Simulation summary

rSCAN gives O12Pb3SrTi4 in No. 38 (remark: doubtful: it includes the strain energy of another functional's geometry) an enthalpy of formation of -2.82 eV/atom.

GGA-PBEsol gives ε-dititanium nitride (biaxially strained by +2.4% in the (100) plane) a theoretical band gap of 0.00 eV.